Calculated properties

Compound  Space group  Functional  Result
Y2Au6Ga  P-3m1  r2SCAN  states at the Fermi level per eV per atom of its element (Y 4d) 0.75; states at the Fermi level per eV per atom of its element (Au 5d) 0.069; states at the Fermi level per eV per atom of its element (Ga 4s) 0.078; states at the Fermi level per eV per atom of its element (Ga 4p) 0.39
Sr₂PdGa₃Al₄  P4̄m2  r2SCAN  states at the Fermi level per eV per atom of its element (Sr 4d) 0.36; states at the Fermi level per eV per atom of its element (Pd 4d) 0.18; states at the Fermi level per eV per atom of its element (Ga 4s) 0.025; states at the Fermi level per eV per atom of its element (Ga 4p) 0.26; states at the Fermi level per eV per atom of its element (Al 3p) 0.24
Ta₄VSi₃  I4/mcm  r2SCAN  states at the Fermi level per eV per atom of its element (Ta 5d) 0.52; states at the Fermi level per eV per atom of its element (V 3d) 0.64; states at the Fermi level per eV per atom of its element (Si 3p) 0.10
Ca₂InBi₂  P6₃/mmc  r²SCAN+rVV10  states at the Fermi level per eV per atom of its element (Ca 3d) 0.22; states at the Fermi level per eV per atom of its element (In 5s) 0.26; states at the Fermi level per eV per atom of its element (In 5p) 0.26; states at the Fermi level per eV per atom of its element (Bi 6s) 0.043; states at the Fermi level per eV per atom of its element (Bi 6p) 0.51
HfCo2Ga3  P6/mmm  r2SCAN  states at the Fermi level per eV per atom of its element (Hf 5d) 0.30; states at the Fermi level per eV per atom of its element (Co 3d) 0.65; states at the Fermi level per eV per atom of its element (Ga 4s) 0.002; states at the Fermi level per eV per atom of its element (Ga 4p) 0.12
Sr₂PdPt₃Ge₄  P4̄m2  r2SCAN  states at the Fermi level per eV per atom of its element (Sr 4d) 0.39; states at the Fermi level per eV per atom of its element (Pd 4d) 0.30; states at the Fermi level per eV per atom of its element (Pt 5d) 0.30; states at the Fermi level per eV per atom of its element (Ge 4s) 0.052; states at the Fermi level per eV per atom of its element (Ge 4p) 0.44
Zr₂Te  C2/m  r2SCAN  states at the Fermi level per eV per atom of its element (Zr 4d) 0.66; states at the Fermi level per eV per atom of its element (Te 5s) 0.007; states at the Fermi level per eV per atom of its element (Te 5p) 0.046
shandite Rh₃Tl₂S₂  -  r2SCAN  states at the Fermi level per eV per atom of its element (Rh 4d) 0.79; states at the Fermi level per eV per atom of its element (Tl 6s) 0.14; states at the Fermi level per eV per atom of its element (Tl 6p) 0.34; states at the Fermi level per eV per atom of its element (S 3p) 0.28
Hf₅FeRu₄  P4/mmm  r2SCAN  states at the Fermi level per eV per atom of its element (Hf 5d) 0.19; states at the Fermi level per eV per atom of its element (Fe 3d) 0.31; states at the Fermi level per eV per atom of its element (Ru 4d) 0.13
Mg₂PdIn₂  I4₁/amd  r2SCAN  states at the Fermi level per eV per atom of its element (Pd 4d) 0.16; states at the Fermi level per eV per atom of its element (In 5s) 0.11; states at the Fermi level per eV per atom of its element (In 5p) 0.56
cubic Laves phase TiCo₂  -  r2SCAN  states at the Fermi level per eV per atom of its element (Ti 3d) 0.78; states at the Fermi level per eV per atom of its element (Co 3d) 0.55
quaternary Heusler MnCoNiSn  F-43m  r2SCAN  states at the Fermi level per eV per atom of its element (Mn 3d) 0.14; states at the Fermi level per eV per atom of its element (Co 3d) 0.12; states at the Fermi level per eV per atom of its element (Ni 3d) 0.25; states at the Fermi level per eV per atom of its element (Sn 5s) 0.034; states at the Fermi level per eV per atom of its element (Sn 5p) 0.20